formula; symmetry; method; direct absorption edge (α = 1 μm⁻¹) [eV]; calculated onset energy in excess of the band gap E_g [eV]; direct absorption edge (α = 10 μm⁻¹) [eV]; absorption coefficient at 589 nm from direct transitions [per μm]; ideal PCE at 0.5 μm absorber thickness (direct transitions only) [%]
Bi3F6N; Pbcm, #57; r2SCAN shifted to the HSE06 gap+SOC; 3.74; 0.10; 4.62; 0.00; 0.5